Simulation summary

Crystal & Symmetry & Case & Method & Remark & Result & lab value \\
\hline
EuSe & Fm-3m, #225 & - & GGA-PBEsol & doubtful & electronic DOS in a window of about ±0.4 eV centered on the Fermi energy 0.906 states/eV per atom; spin polarization P close to the Fermi level 81.23 % & - \\
zinc-blende CTa & - & (110) surface plane, 10.1 Å thin film & DFT-LDA & - & specific surface energy 2.6 J/m² & CTa (phase not stated): mean surface energy 1.29 J/m² (1373 K) \\
Ca2Zn2S3Se & P3m1 & (11-20) surface, 8.3 Å film & GGA-PBE & - & calculated lowest direct bandgap 2.368 eV & - \\
SSb4SeTe4 & - & two-dimensional (2D) nanosheet & GGA-PBEsol & - & mean NN distance 2.881 Å; thickness between the outermost atoms 7.249 Å; cell parameter a 4.134 Å; cell length b 7.167 Å; average distance from Se to its 3 nearest neighbors 2.806 Å; average distance from S to its 3 nearest neighbors 2.680 Å & - \\
SnSi3 & P-4m2 & neutral Si vacancy (next to 2 Si and 2 Sn), 32-atom cell & GGA-PBEsol & - & calculated HOMO-LUMO gap 0.000 eV & - \\
B20 CrSi & - & (001) surface plane, 11.4 Å thin film & PBE+rVV10L & doubtful & electronic DOS in a window of about ±0.2 eV centered on the Fermi energy 1.028 states/eV per atom & - \\
CGeSi2 & R3m, #160 & - & GGA-PBEsol & - & atomic volume 15 Å^3/atom & - \\
IrSiTa & Pnma, #62 & (010) surface plane, 3.8 Å thin film & GGA-PBE & - & calculated bandgap 0.0 eV & - \\
PdNiGe & P4/nmm & (001) surface, 6.3 Å film & WC & - & WF 4.4 eV & - \\
GeO8SiSnZr & Imm2, #44 & - & rigid-ion Morse (force field) & doubtful: the cell and its end members may not have kept one structure & mixing enthalpy with respect to Imm2 Sn2GeSiO8 and Imm2 Zr2GeSiO8 1.186 meV per atom & - \\
HfSnO4 & Cmmm & (100) surface, 10.3 Å film & GLLB-SC & - & calculated lowest direct bandgap 3.268 eV & - \\
GaMnSn & P4/nmm, #129 & (100) surface plane, 8.1 Å thin film & DFT-LDA & - & magnetic moment per atom 0.8 μB/atom & - \\
PbSSeSn & R3m, #160 & (11-20) surface plane, 8.5 Å thin film & DFT-LDA & - & ionisation energy 4.6 eV & - \\
SSeSn & P3m1, #156 & two-dimensional (2D) nanosheet, N = 4 layers & PBE+D3(BJ) & - & mean NN distance 2.638 Å; thickness between the outermost atoms 20.93 Å; avg. interlayer spacing 5.967 Å & - \\
SeTe5 & C2, #5 & - & r²SCAN & - & cell parameter a 13.82 Å; cell length b 4.667 Å; lattice constant c 7.895 Å & - \\
CsLuS2 & R-3m, #166 & (11-20) surface plane, 4.0 Å thin film & r²SCAN & - & ionisation energy 5.2 eV & - \\